DFT results

1. trigonal C2Ga2MoTa3 (space group P3m1, #156), (11-20) facet, 4.6 Å thin film: HSE06 workfunction 3.8 eV